First-principles data

HSE06 run on KGd11BiCu3O24 (space group P1) finished: calculated direct gap E_g^dir = 2.50 eV, D_calc = 7.62 g cm⁻³
r2SCAN run on ZrCu₂As₂ (space group No. 164) finished: D_calc = 7.15 g cm⁻³, E_compound − E_competing phases = -8 meV per atom, crystal binding energy relative to isolated atoms = 4.42 eV per atom, density of states at the Fermi level = 0.13 per eV per atom
r²SCAN+rVV10 run on Bi₂CdO₄ (space group No. 14) finished: B_0 = 40 GPa
r²SCAN+rVV10 run on BaPdS₂ (space group No. 63), neutral missing S atom, at the S-rich extreme finished: energy of formation = 2.24 eV
HSE06 run on CdAl₃SiN₅ (space group No. 4) finished: ΔE_f = -1.11 eV per atom
r2SCAN run on Be₄TeSe₃ (space group No. 121) finished: D_calc = 4.50 g cm⁻³, E_compound − E_competing phases = 27 meV per atom, crystal binding energy relative to isolated atoms = 3.92 eV per atom
r2SCAN run on HoMo₁₅C₈ (space group No. 1) finished: D_calc = 9.22 g cm⁻³, E_compound − E_competing phases = 47 meV per atom, density of states at the Fermi level = 0.50 per eV per atom
r2SCAN run on TaNb₃C₄ (space group No. 65) finished: ΔE_f = -0.65 eV per atom
HSE06 run on Cu₂MgTiO₄ (space group No. 12) finished: calculated direct gap E_g^dir = 2.15 eV
a search for surface states (r²SCAN+rVV10) run on Ag2MgSn2Cl8 (space group P-1) (remark: may differ on a face or cut of like energy) finished: calculated energy depth to which empty surface states extend into the bandgap = 0.00 eV, calculated energy by which filled surface states extend into the bandgap = 0.04 eV, calculated total in-gap energy width of surface states = 0.04 eV
r2SCAN run on Ta₁₂Au₆N₅ (space group No. 12) finished: mean atomic volume = 14.9 Å³/atom
r²SCAN+rVV10 run on Cu₄ZrTe₄ (space group No. 121) finished: G = 29 GPa, Young's modulus (Y) = 76 GPa
r²SCAN+rVV10 run on Cs₂ZrSnTe₄ (010) (space group No. 13) finished: γ_surf = 0.29 J/m^2
r²SCAN+rVV10 run on LiSr₄BiTe₃ (space group No. 59), neutral missing Te atom, at the Te-rich extreme finished: energy of formation = 4.64 eV
r2SCAN run on Lu₃ScAl₈ (space group No. 160) finished: net magnetization = 0.00 Bohr magnetons per atom
PBEsol run on Ta3W8N18 (space group Amm2) finished: B_0 = 279 GPa